Calculated properties

Crystal, Symmetry, Case, Theory, Remark, "Log10 of the equilibrium pairing constant (the pairs' concentration over the product of the lone atoms', all per host atom, in dilute solution at 100 °C)", "Log10 of the equilibrium pairing constant (the pairs' concentration over the product of the lone atoms', all per host atom, in dilute solution at 400 °C)"
Cu, "Fm-3m, cubic", "interstitial O paired with F substituting for Cu, supercell size: 108 sites", r²SCAN, "not checked against measurements; the interaction reaches far, so further shells and periodic images may matter; only an order of magnitude, with no vibrational entropy", 9.7, 5.1
Al, "Fm-3m, cubic", "interstitial O paired with Co substituting for Al, supercell size: 108 sites", r²SCAN, "not checked against measurements; too high if the lone guest has a lower state with a moment; may not be converged with the k-mesh; only an order of magnitude, with no vibrational entropy", 1.7, 1.6
Ir, "Fm-3m, cubic", "Ti-O complex (substitutional Ti and off-center substitutional O on two Ir sites), supercell size: 108 sites", r²SCAN, "not checked against measurements; may include binding to the vacancy beside O; the interaction reaches far, so further shells and periodic images may matter; only an order of magnitude, with no vibrational entropy", 11.6, 6.6